LAK + Boltzmann transport with a constant mean free path run on La2Ni5B4 (C2/m, no. 12), r²SCAN geometry, b < c < a setting (remark: the same calculation in r2SCAN missed its lab check; so anisotropic that a polycrystal's value can lie far from the mean) finished: ordinary weak-field Hall coefficient at 295 K (negative if electron-like) (averaged over directions) = -0.006 ×10⁻¹⁰ m³/C
PBEsol + Boltzmann transport with a constant mean free path run on Ca (Im-3m, no. 229), crystal structure from r2SCAN (remark: the same calculation in r2SCAN missed its lab check; the lattice has imaginary phonons at 295 K in one or more functionals) finished: ordinary weak-field Hall coefficient at 295 K (negative if electron-like) = -0.957 ×10⁻¹⁰ m³/C